La1 O12 Sr3 Ta3 (space group R3m)
functional: r2SCAN with the gap of HSE06, with independent particles
largest principal value of the long-wavelength refractive index n∞: 2.09
single-oscillator energy E0: 9.1 eV